DFT results

Crystal; Space group; Method; Result
CdHgZn2Te4; P3m1; PET-OMAD-S+D3(BJ) (machine-learned potential); "shear modulus (Hill average) 15.73 GPa; Young's modulus (Hill average) 42.60 GPa; elastic constant C11 67.19 GPa; elastic constant C12 39.44 GPa; elastic constant C13 34.02 GPa; elastic constant C33 89.79 GPa"
LaY2Ga; P4/mmm; PET-MAD-S 1.6 (machine-learned potential); "shear modulus (Hill average) 21.64 GPa; Young's modulus (Hill average) 55.75 GPa; elastic constant C11 65.09 GPa; elastic constant C12 25.92 GPa; elastic constant C13 37.47 GPa; elastic constant C33 64.38 GPa"
Cd3S2Te4Zn3; P3m1, trigonal; PET-OMAD-S (machine-learned potential); "shear modulus (Hill average) 17.93 GPa; Young's modulus (Hill average) 47.89 GPa; elastic constant C11 69.49 GPa; elastic constant C12 37.10 GPa; elastic constant C13 33.22 GPa; elastic constant C33 92.95 GPa"
CdPSbSi; I212121, orthorhombic; MACE-MPA-0 (machine-learned potential); "shear modulus (Hill average) 17.96 GPa; Young's modulus (Hill average) 48.62 GPa; Poisson's ratio (Hill average) 0.353; longitudinal speed of sound in a polycrystal 4.117 km/s; transverse speed of sound in a polycrystal 1.961 km/s; elastic Debye temperature 221.5 K"
Cs3FCl2; P-3m1; PBEsol; "shear modulus (Hill average) 7.22 GPa; Young's modulus (Hill average) 19.01 GPa; elastic constant C11 24.23 GPa; elastic constant C12 12.15 GPa; elastic constant C13 14.35 GPa"
Hf2Ga; I4/mmm; PET-OMAD-S (machine-learned potential); "shear modulus (Hill average) 34.70 GPa; Young's modulus (Hill average) 94.21 GPa; elastic constant C11 128.3 GPa; elastic constant C12 109.0 GPa; elastic constant C13 100.4 GPa; elastic constant C33 118.9 GPa"
AsInNa2Te4; P2/m, monoclinic; MACE-MPA-0 (machine-learned potential); "shear modulus (Hill average) 14.45 GPa; Young's modulus (Hill average) 36.84 GPa; Poisson's ratio (Hill average) 0.275; longitudinal speed of sound in a polycrystal 2.995 km/s; transverse speed of sound in a polycrystal 1.669 km/s; elastic Debye temperature 178.4 K"
GaIn2Sb3; P3m1, trigonal; PET-OMat-S (machine-learned potential); "shear modulus (Hill average) 18.78 GPa; Young's modulus (Hill average) 48.29 GPa; elastic constant C11 66.21 GPa; elastic constant C12 25.62 GPa; elastic constant C13 20.00 GPa; elastic constant C33 74.40 GPa"